{"formula": "surface step MoCl4* + Si* ⟶ MoCl3* + SiCl* on Mo3Si(110) terminated by Si", "xc": "r²SCAN+rVV10//rev-vdW-DF2", "remark": "the same calculation in rev-vdW-DF2 missed its lab check", "activation energy relative to the separately adsorbed reactants [eV]": 0.62}